* rhombohedral AgCo3Ru in #160: PBEsol mean density of states in a window of roughly ±0.2 eV centred on EF 1.177 states/eV per atom, electron spin polarization in an energy window around EF -34.31 %, largest on-site spin moment 1.687 Bohr magnetons
* orthorhombic Al3NiLuLa2Ge2 in #38, uniaxial ε_[010] = +3%, ε⊥ = 0: MS-PBEl mean density of states in a window of roughly ±0.2 eV centred on EF 0.493 states/eV per atom
* tetragonal TiSiP in #129, uniaxial ε_[110] = +1.5%, ε⊥ = 0: r²SCAN mean density of states in a window of roughly ±0.2 eV centred on EF 0.339 states/eV per atom, energy relative to the unstrained structure 3.261 meV atom⁻¹, σ (uniaxial, tension positive) 4.782 GPa
* cubic PdPtFe4 in #216, uniaxial [001] strain of +2%: r²SCAN+rVV10 mean density of states in a window of roughly ±0.2 eV centred on EF 0.482 states/eV per atom, electron spin polarization in an energy window around EF -53.13 %, largest on-site spin moment 2.852 Bohr magnetons, energy relative to the unstrained structure 2.592 meV atom⁻¹, σ (uniaxial, tension positive) 3.250 GPa
* tetragonal CuFr2F5 in #123: r²SCAN (remark: doubtful: the average over energy may be far from the value at the Fermi level itself, and can even change the other way) mean density of states in a window of roughly ±0.2 eV centred on EF 0.378 states/eV per atom
* cubic CdNi2Sc in #225, same cell size and shape as ScPd2Cd: WC mean density of states in a window of roughly ±0.2 eV centred on EF 0.785 states/eV per atom, average vF 4.517 10⁵ m/s, largest on-site spin moment 0.000 Bohr magnetons
* Ca5PdAg4 in P4/mmm, +1% uniaxial strain along [100], other dimensions held: PBEsol mean density of states in a window of roughly ±0.2 eV centred on EF 0.593 states/eV per atom, energy relative to the unstrained structure 0.526 meV atom⁻¹, σ (uniaxial, tension positive) 0.617 GPa
* cubic FeSi2 in #225: PBEsol+SOC mean density of states in a window of roughly ±0.2 eV centred on EF 0.864 states/eV per atom
* tetragonal Pd3Sc2Y in #123: PBEsol mean density of states in a window of roughly ±0.2 eV centred on EF 0.673 states/eV per atom
* tetragonal Mn2UGe2 in #139: PBEsol+SOC (remark: doubtful: the average over energy may be far from the value at the Fermi level itself, and can even change the other way) mean density of states in a window of roughly ±0.2 eV centred on EF 1.703 states/eV per atom
* Ba2Ag2Zn4GaPb in C2, -0.8% uniaxial strain along [010]: r²SCAN mean density of states in a window of roughly ±0.2 eV centred on EF 0.424 states/eV per atom, energy relative to the unstrained structure 0.090 meV atom⁻¹, σ (uniaxial, tension positive) -0.332 GPa
* orthorhombic Co5WNb2 in #44, same cell size and shape as Nb2WMo5: PBEsol mean density of states in a window of roughly ±0.2 eV centred on EF 1.492 states/eV per atom, electron spin polarization in an energy window around EF -40.05 %, largest on-site spin moment 1.580 Bohr magnetons
* hexagonal Ni2ZrGe in #194, (0001) plane strained biaxially by +0.8%: r²SCAN mean density of states in a window of roughly ±0.2 eV centred on EF 0.678 states/eV per atom, energy relative to the unstrained structure 1.913 meV atom⁻¹, half-trace of the in-plane stress tensor (compression negative) 2.848 GPa
* rock-salt CdTe in #225, (111) plane strained biaxially by -0.75%: optB88-vdW mean density of states in a window of roughly ±0.2 eV centred on EF 0.505 states/eV per atom, average vF 5.593 10⁵ m/s
* InGaAs2 in R-3m, +0.75% biaxial strain in the (11-20) plane: HSE06 mean density of states in a window of roughly ±0.2 eV centred on EF 0.461 states/eV per atom, average vF 8.508 10⁵ m/s
* monoclinic Al4Au2Sc3 in #12: PBEsol+D3(BJ)-ATM mean density of states in a window of roughly ±0.2 eV centred on EF 0.665 states/eV per atom
* cubic PdRuAs in #216, same cell size and shape as RuPdP: r²SCAN+rVV10 mean density of states in a window of roughly ±0.2 eV centred on EF 0.355 states/eV per atom, average vF 7.838 10⁵ m/s
* monoclinic Hg2SiGe2 in #8, same cell size and shape as Sn2SiGe2: PBEsol mean density of states in a window of roughly ±0.2 eV centred on EF 0.398 states/eV per atom
* Hf2ZrTiN4 in C2/m, +2% uniaxial strain along [100], other dimensions held: WC mean density of states in a window of roughly ±0.2 eV centred on EF 0.371 states/eV per atom
* rock-salt InP in Fm-3m, +2.4% uniaxial strain along [110]: PBEsol mean density of states in a window of roughly ±0.2 eV centred on EF 0.531 states/eV per atom, average vF 7.391 10⁵ m/s, σ (uniaxial, tension positive) 2.033 GPa
* monoclinic Ag5Pd4 in #12, +1.5% (001) biaxial strain, out-of-plane dimension fixed: LDA mean density of states in a window of roughly ±0.2 eV centred on EF 0.366 states/eV per atom
* NbHf2Se2Te4 in P3m1: r²SCAN mean density of states in a window of roughly ±0.2 eV centred on EF 0.544 states/eV per atom
* tetragonal BiIn in #123, at 4 gigapascals: PBEsol mean density of states in a window of roughly ±0.2 eV centred on EF 0.554 states/eV per atom
* orthorhombic ordered NiSn0.25Si0.75 in #35, same cell size and shape as Ni4GeSi3: HSE06 mean density of states in a window of roughly ±0.2 eV centred on EF 0.218 states/eV per atom
* orthorhombic AlInZnZr in #47: MS-B86bl mean density of states in a window of roughly ±0.2 eV centred on EF 0.260 states/eV per atom, average vF 8.158 10⁵ m/s
* tetragonal NiCo4Fe5 in #83, shear strain of +4.5% between the [100] and [001] directions: optPBE-vdW mean density of states in a window of roughly ±0.2 eV centred on EF 0.995 states/eV per atom, electron spin polarization in an energy window around EF -72.18 %, largest on-site spin moment 2.661 Bohr magnetons
* EuAuTeF in P4/nmm: r²SCAN mean density of states in a window of roughly ±0.2 eV centred on EF 1.694 states/eV per atom, electron spin polarization in an energy window around EF 99.94 %, modulus of rigidity (Hill average) 10.32 GPa, Young's modulus (Voigt–Reuss–Hill average) 29.26 GPa, elastic stiffness c11 91.92 GPa, elastic stiffness c12 46.58 GPa
* orthorhombic ordered Ta1.5Nb1.5W in #44, at 4 gigapascals: r²SCAN mean density of states in a window of roughly ±0.2 eV centred on EF 1.010 states/eV per atom
* tetragonal GeSnO2Br2 in #99: rev-vdW-DF2 mean density of states in a window of roughly ±0.2 eV centred on EF 0.539 states/eV per atom
* tetragonal AlMn3Ta2 in #123, (110) plane strained biaxially by -3.6%: rMS-RPBEl mean density of states in a window of roughly ±0.2 eV centred on EF 0.606 states/eV per atom, electron spin polarization in an energy window around EF -68.63 %, largest on-site spin moment 0.955 Bohr magnetons, energy relative to the unstrained structure 52.52 meV atom⁻¹, half-trace of the in-plane stress tensor (compression negative) -17.90 GPa
* CeZnCd in P-62m: HSE12s mean density of states in a window of roughly ±0.2 eV centred on EF 0.553 states/eV per atom, electron spin polarization in an energy window around EF -4.96 %, largest on-site spin moment 1.080 Bohr magnetons
* cubic Co4RhNb in #216, moments aligned in the same direction: PBEsol (remark: doubtful) mean density of states in a window of roughly ±0.2 eV centred on EF 1.606 states/eV per atom